[PBE0-D3(BJ)//ωB97X-D3(BJ)] gas-phase dissociative electron attachment e⁻ + AsH2Me → AsHMe + H⁻ (remark: not checked against measurements): thermochemical threshold at 0 K = 2.40 eV
[r²SCAN] HZO in No. 7, Pt on the Hf site (Pt_Hf), net magnetization 1 μB (q = -1), 0 μB (q = -2), metastable geometry for q = -1 (remark: such values missed their lab check): reorganization energy in charge state -1, from the optimized geometry of charge state -2 = 0.92 eV, Huang–Rhys factor S for relaxation in charge state -1 from the geometry of charge state -2 = 26, effective harmonic phonon energy of the q = -1 potential energy curve in the -1/-2 configuration coordinate diagram = 28 meV, reorganization energy in charge state -2, from the optimized geometry of charge state -1 = 1.14 eV, Huang–Rhys factor S for relaxation in charge state -2 from the geometry of charge state -1 = 32, effective harmonic phonon energy of the q = -2 potential energy curve in the -1/-2 configuration coordinate diagram = 30 meV
[B2GP-PLYP-D3(BJ)//ωB97X-D3(BJ)] reaction ScOBr(g) → ScO(g) + Br(g) (remark: not checked against measurements): BDE(0 K) = 4.14 eV
[PBEsol + Boltzmann transport with a constant mean free path] L21 LaAg2In, r²SCAN geometry (remark: the same calculation in r2SCAN missed its lab check; the lattice has imaginary phonons at 295 K in one or more functionals): low-field ordinary Hall constant at 295 K (positive if hole-like) = 3.99 ×10⁻¹⁰ m³/C
[r2SCAN+rVV10//rev-vdW-DF2] the reaction CHNH* → HCN* + H* on Mo(321) (remark: not checked against measurements): energy of reaction with all species adsorbed separately = -0.88 eV
[transition-state theory on optB88-vdW//r2SCAN+rVV10 (no better than guessing on published processes)] clean Ru(0001) compared with amorphous HfO2 with an OH density of 6.7 nm⁻², initial uptake of HfI4 after the inhibitor acetylacetone (enol) (100 Pa; a layer with a one-molecule gap in each cell wherever it stays), precursor pressure of 10 Pa (remark: r2SCAN+rVV10 missed its lab check on sticking probabilities; first steps on ideal surfaces, not a film's selectivity; one patch of a glass that a learned potential made; the limits are for a further step that takes 1 s or no time; this approach missed its lab check on selectivity; uptake on HfO2 is rough; uptake on Ru(0001) may be too high): log10 uptake-rate ratio, Ru(0001) over HfO2, at 150 °C (lower bound) = 0.0, upper limit of log10(R_Ru(0001)/R_HfO2) for uptake at 150 °C = 3.1
[r2SCAN+rVV10] vacuum-separated HfO2 (011) slab containing 10 cation planes and constructed from the non-centrosymmetric orthorhombic structure (space group Pca2_1), polar axis [001], no adsorbates (remark: not checked against measurements; it may have no barrier to the lower form; only metastable): vertical distance from cation layer 1 to cation layer 2, counted from the surface with positive bound charge = 1.333 Å, vertical distance from cation layer 2 to cation layer 3, counted from the surface with positive bound charge = 2.050 Å, vertical distance from cation layer 3 to cation layer 4, counted from the surface with positive bound charge = 1.686 Å, vertical distance from cation layer 4 to cation layer 5, counted from the surface with positive bound charge = 1.858 Å, vertical distance from cation layer 5 to cation layer 6, counted from the surface with positive bound charge = 1.737 Å, vertical distance from cation layer 6 to cation layer 7, counted from the surface with positive bound charge = 1.860 Å
[r²SCAN] Sn at the Σ9 (221)[1-10] symmetric tilt grain boundary in fcc Au, most stable site, one solute atom per 0.77 nm²: solute-to-nearest-Au distance for the Sn solute = 2.76 Å, Bader charge of the Sn solute = 0.92 e, Voronoi volume of the Sn solute = 18.7 Å^3